| compound | system | functional | remark | result |
|---|---|---|---|---|
| Zn_Hf near the a-HfO$_{2}$/a-InGaZn$_{4}$O$_{7}$ interface | distance to interface 2 = 1.0 Å, in a-HfO$_{2}$, O coordination number 7 | HSE06 | one site in one model; a metastable level; involves a charge at which the stack's own anions bond to each other; this method missed its lab check | defect level (0/-1) above E$_{V}$ of a-InGaZn$_{4}$O$_{7}$ 2.26 eV; conduction band minimum of amorphous InGaZn$_{4}$O$_{7}$ minus the (0/-1) charge transition level 0.21 eV; defect level (0/-1) above E$_{V}$ of a-HfO$_{2}$ 2.25 eV; conduction band minimum of amorphous HfO$_{2}$ minus the (0/-1) charge transition level 3.30 eV |
| Cu_i point defect near the interface of a-Al$_{2}$O$_{3}$ on a-InGaZn$_{4}$O$_{7}$ | 1.8 Å from interface 1 in a-Al$_{2}$O$_{3}$, bonded to 4 O for q = +3 and to 4 O for q = +1 | TASK | one site in one model; one charge is only metastable; the glass itself may hold the carrier; not converged with the cell's size; the same calculation in HSE06 missed its lab check | defect level (+3/+2) above E$_{V}$ of a-InGaZn$_{4}$O$_{7}$ -0.32 eV |